Simulation summary

clean (110) surface of RuAl, surface Ru atom (bonded to H, 6 Al and 4 Ru, and to C and Pt of the adsorbate; 0.3 Å above the adsorbate-free surface's top heavy atom) beside intact adsorbed Pt(MeCp)Me3, adsorption density 1.00 nm⁻²; PBEsol ΔSCF on r2SCAN+rVV10 geometries (remark: its lab check passed, but had no case like this; partly dissociated, with a bond stretched by over 18%; at best metastable, as a reacted form is lower); XPS chemical shift of Ru 3d5/2 from the substrate component: 0.34 eV